Calculated properties

hexagonal gallium mononitride, Ge-Li pair (GeGa–LiGa), charge 0, spin 1/2, about Cs symmetry, nucleus: Ga with 4 N at 1.93 to 1.96 Å, 1.94 Å from the atom with the most spin, mean of 2 alike by DD-PBE0 on HSE06 geometries → quadrupole coupling eQVzz/h of ⁶⁹Ga 15.3 MHz, net spin on the atom (in its Voronoi cell) -0.005 electrons
β-gallium sesquioxide, S-S pair (SO–SO), charge +1, spin 1/2, on the O site with 3 Ga at a mean 1.91 Å and the O site with 3 Ga at a mean 1.91 Å, about Ci symmetry, nucleus: Ga with 5 O at 1.93 to 2.09 Å and 1 S at 2.36 Å, 2.36 Å from the atom with the most spin, mean of 2 alike by HSE06 (remark: this charge is never the stable one) → quadrupole coupling eQVzz/h of ⁶⁹Ga 6.92 MHz, field-gradient asymmetry η 0.78, net spin on the atom (in its Voronoi cell) 0.051 electrons, net s spin on the atom (in its PAW sphere) 0.011 electrons, net p spin on the atom (in its PAW sphere) 0.019 electrons, net d spin on the atom (in its PAW sphere) 0.011 electrons